DFT results

crystal & symmetry & case & expt. & method & remark & work function [eV] \\
\hline
TiN (titanium nitride) & No. 225 & Ti termination of the (111) surface, non-reconstructed & - & r2SCAN+rVV10 on rescaled PBEsol geometries & not checked against measurements & 4.9 \\
W (tungsten) & No. 229 & (734)-oriented surface, unreconstructed (211) vicinal & W (Im-3m): work function = 4.54 eV (clean, bulk) & r2SCAN+rVV10 on rescaled PBEsol geometries & not checked against measurements & 4.5 \\
Al(111) with Cu in a quarter of its top layer & - & - & - & DFT (PBEsol) & the added element's arrangement is assumed & 4.1 \\
Ir (iridium) & No. 225 & (3 3 $\bar{1}$) free surface, unreconstructed (110) vicinal & - & LDA on rescaled PBEsol geometries & not checked against measurements & 5.4 \\